First-principles data

## α-cristobalite SiO2(101) with a single-silanol density of 4.9 nm⁻², band of the Si-O stretch of OH bonded to Si (mixed with the motion of the slab's own bonds; bend of OH bonded to Si; the 2nd highest in wavenumber of 3 such; 2 modes per cell) at the reacting site after the step O-H* + Si(nPr)(OMe)3 → O-Si(OMe)3* + C3H8, 1.6 nm² per periodic cell
r2SCAN+rVV10 results
remark: such values missed their lab check in r2SCAN+rVV10; the product may have lower forms
harmonic wavenumber (intensity-weighted mean): 962 cm-1
harmonic wavenumber with D in place of H: 950 cm-1

## Ru(0001) covered by a quarter monolayer of hcp-hollow O in a (2×2) structure, band of the Mo-Cl stretch of Cl bonded to Mo and Ru (one mode per cell) at the reacting site after the step MoO2Cl2 → MoO2Cl* + Cl*, 1.0 nm² per periodic cell
r2SCAN+rVV10 results
remark: such values missed their lab check in r2SCAN+rVV10; the product may have lower forms
harmonic wavenumber: 319 cm-1

## (0001) face of beta-Si3N4 carrying 6.0 NH2 sites and 6.0 NH sites per nm², band of the antisymmetric Si-N stretch of NH2 bonded to two Si (one mode per cell) at the reacting site after the step N-MoCl4* + NH3 → N-MoCl3(NH2)* + HCl (earlier: MoCl5 binds at N-H and loses Cl as HCl; one surface proton had also moved), 1.5 nm² per periodic cell
r2SCAN+rVV10 results
remark: such values missed their lab check in r2SCAN+rVV10; the product may have lower forms; less sure, as it couples to atoms that were held
harmonic wavenumber: 729 cm-1
harmonic wavenumber with D in place of H: 680 cm-1

## hydroxylated m-HfO2(-111) with 2.3 terminal and 2.3 bridging OH groups per nm², band of the Hf-O stretch of O bonded to three Hf and Mo (mixed with the Hf-O stretch of O bonded to Hf and Mo; Mo-O stretch of O bonded to three Hf and Mo; one mode per cell) at the reacting site before the step O-H* + O-MoO2Cl* → (O)2MoO2* + HCl (earlier: MoO2Cl2 binds at O-H and loses Cl as HCl), 1.3 nm² per periodic cell
GGA-PBEsol results
remark: such values missed their lab check in r2SCAN+rVV10; other bonds also changed, which the equation doesn't show; less sure, as it couples to atoms that were held
harmonic wavenumber: 525 cm-1

## Si(100)-(2×1), with one H on each dimer atom, band of the antisymmetric N-C stretch of CH3 bonded to N (2 modes per cell) at the reacting site after the step Si-H* + HfCp(NMe2)3 → Si-Hf(C5H5)(NMe2)2* + HNMe2, 1.2 nm² cell
GGA-PBEsol results
remark: the product may have lower forms
harmonic wavenumber (intensity-weighted mean): 1172 cm-1